Crystal	Space group	Theory	Result
rhombohedral RbSr₂O₆I	R3̄	HSE06+BSE	binding energy of the lowest direct exciton 1.762 eV; refractive index at 589 nm with excitons 1.869
MoAg	P21/m	PBEsol+DMFT	largest lasting moment of a d shell in the paramagnet 0.056 μB; largest instantaneous moment of a d shell 1.791 μB; mass enhancement of the quasiparticles 1.107